Calculated properties

Formula	Functional	Remark	Result
GaAs(100) on top of ZnGeAs2(100), fit 2	r²SCAN+rVV10	-	d_min across the interface 2.40 Å
In0.3125Al0.6875As/In0.125Al0.875As grown on GaAs0.75Sb0.25(001)	HSE06 + SOC	-	conduction-band edge of In0.125Al0.875As above that of In0.3125Al0.6875As -0.131 eV; valence-band edge of In0.3125Al0.6875As above that of In0.125Al0.875As 0.107 eV; calculated energy gap of In0.3125Al0.6875As 1.900 eV; calculated energy gap of In0.125Al0.875As 1.875 eV
Cu(111)/BaO-terminated BaTiO3(001)	r²SCAN+rVV10	this method failed a lab check: a work of adhesion's change between two substrates	work of separation (WoS) 0.61 J/m2; interfacial work of adhesion (bounded above by 2γ of the metal) 0.61 J/m2; Young contact angle θY 132 °
amorphous Zr0.9Ba0.1O1.38N0.35 on GaN	r²SCAN	a learned potential made the glass	dielectric layer mass density 5.201 g/cm3; optical dielectric constant of the insulator 4.758